DFT results

formula & case & functional & remark & Hirshfeld magnetic moment of the Ti solute [μB] \\
\hline
Ti at the coincidence interface of Rh(111) with β-Si3N4(0001) & most stable site, one solute atom per 1.56 nm², matched at 25:3 surface cells, rotated by 30°, Si3N4 strained by 2% and 2% & r2SCAN meta-GGA & an idealized interface, with no sites tried inside the Si3N4 & 0.00 \\